Simulation summary

initially clean Cu(110) surface with N at a coverage of 8.4 × 10¹⁴ cm⁻², recoil ejection of N from the surface, outermost N atom with 4 N-Cu bonds to the surface, 6.308 eV recoil along the outward surface normal, 0.72 nm² cell, 0 K, single trajectory
functional: r2SCAN molecular dynamics
height gained by the nitrogen atom after 5.92 fs: 0.54 Å
height gained by the nitrogen atom after 12.81 fs: 1.07 Å
height gained by the nitrogen atom after 20.25 fs: 1.50 Å
height gained by the nitrogen atom after 32.56 fs: 2.03 Å
height gained by the nitrogen atom after 47.75 fs: 2.56 Å
height gained by the nitrogen atom after 64.55 fs: 3.08 Å

bare TiN(111), ending in Ti, recoil ejection of N from the surface, kick along the outward normal to the N atom, which has 6 N-Ti bonds to the surface and lies 1.14 Å below the highest atom, 0.93 nm² cell at 0 K, one trajectory after a recoil of 9.892 eV
functional: r2SCAN molecular dynamics
height gained by the nitrogen atom after 4.73 fs: 0.54 Å
height gained by the nitrogen atom after 10.02 fs: 1.07 Å
height gained by the nitrogen atom after 14.6 fs: 1.52 Å
height gained by the nitrogen atom after 19.8 fs: 2.06 Å
height gained by the nitrogen atom after 24.27 fs: 2.51 Å
height gained by the nitrogen atom after 30.63 fs: 3.04 Å

initially clean Mo(110) surface with N at a coverage of 7.2 × 10¹⁴ cm⁻², recoil ejection of N from the surface, outermost N atom with 3 N-Mo bonds to the surface, 6.784 eV recoil along the outward surface normal, 0.84 nm² cell, 0 K, single trajectory
functional: r2SCAN molecular dynamics
height gained by the nitrogen atom after 5.86 fs: 0.53 Å
height gained by the nitrogen atom after 13.96 fs: 1.05 Å
height gained by the nitrogen atom after 27.21 fs: 1.57 Å
height gained by the nitrogen atom after 44.06 fs: 2.01 Å
height gained by the nitrogen atom after 69.32 fs: 2.53 Å